Simulation summary

| Compound | Space group | Case | Method | Remark | E_ads(S) from HSE06+D4 [eV] |
|---|---|---|---|---|---|
| monoclinic ordered SnTe0.75Se0.25 | P2/c | (10-1) facet | the study of adsorption in HSE06+D4 (starting from r2SCAN+rVV10's structures) | - | 0.65 |
| tetragonal CaCu2Ga2 | I4/mmm | (103) facet | the study of adsorption in HSE06+D4 (starting from r2SCAN's structures) | - | -1.943 |
| orthorhombic CaIr2B2 | Fddd | (111) facet, slab: large | the study of adsorption in HSE06+D4 (starting from r2SCAN's structures) | - | -2.56 |
| chalcopyrite BeGeAs2 | - | (110) facet | the study of adsorption in HSE06+D4 (starting from r2SCAN's structures) | - | -0.41 |
| NdCu2Ga2 | I4/mmm | (103) surface | the study of adsorption in HSE06+D4 (starting from r2SCAN's structures) | - | -2.538 |
| Ca4Ag3In | R-3m | (11-20) surface | the study of adsorption in HSE06+D4 (starting from r2SCAN's structures) | - | -2.31 |
| orthorhombic Al5As3S3 | Pmm2 | (010) facet | the study of adsorption in HSE06+D4 (starting from r2SCAN's structures) | - | -0.20 |
| orthorhombic BaCaSn | Pnma | (101) facet | the study of adsorption in HSE06+D4 (starting from r2SCAN+rVV10's structures) | - | -2.44 |
| YCu3AgBe | R3m | (0001) surface | the study of adsorption in HSE06+D4 (starting from r2SCAN's structures) | - | -3.56 |
| monoclinic Hf3NiGe3 | C2/m | (001) facet, slab: large | the study of adsorption in HSE06+D4 (starting from r2SCAN's structures) | - | -2.45 |
| monoclinic Ag5In3 | C2/c | (221) facet | the study of adsorption in HSE06+D4 (starting from r2SCAN's structures) | - | -0.81 |
| triclinic Cu21Ag19 | P1 | (001) facet | the study of adsorption in HSE06+D4 (starting from r2SCAN's structures) | on one of two sides that nearly tie | -1.36 |
| orthorhombic MgCuGa | Amm2 | (001) facet | the study of adsorption in HSE06+D4 (starting from r2SCAN's structures) | on one of two sides that nearly tie | -2.00 |
| L12 PdCu3 | Pm-3m | (111) facet | the study of adsorption in HSE06+D4 (starting from r2SCAN's structures) | - | -1.30 |
| Mg4ZrN4 | P-1 | (10-1) surface | the study of adsorption in HSE06+D4 (starting from r2SCAN's structures) | - | -1.44 |
| cubic Li3Pt3As2 | I2_13 | (110) facet | the study of adsorption in HSE06+D4 (starting from r2SCAN's structures) | - | -1.239 |